PBE0-D3(BJ)//ωB97X-D3(BJ) predicts that the gas-phase dissociative ionization e⁻ + TiCl(NMe2) → Ti(NMe2) + Cl⁺ + 2 e⁻ (remark: not checked against measurements; a ground state's spin is unsure) has a thermodynamic threshold energy at 0 K of 18.05 eV.
ωB97M-V//ωB97X-D3(BJ) gives the gas-phase dissociative electron attachment e⁻ + HfMeF3 → HfMeF2 + F⁻ (remark: not checked against measurements) a thermodynamic threshold energy at 0 K of 3.79 eV.
r2SCAN-D4//ωB97X-D3(BJ) gives the gas-phase electron-impact dissociative ionization e + AlBr3(C2H4) → AlBr2(C2H4)⁺ + Br + 2e (remark: not checked against measurements) a thermodynamic threshold energy at 0 K of 10.76 eV.
r2SCAN-D4//ωB97X-D3(BJ) predicts that the gas-phase dissociative electron attachment e⁻ + MgH(OEt) → MgH⁻ + OEt (remark: not checked against measurements; a structure keeps a stray imaginary mode) has a thermodynamic threshold energy at 0 K of 3.14 eV.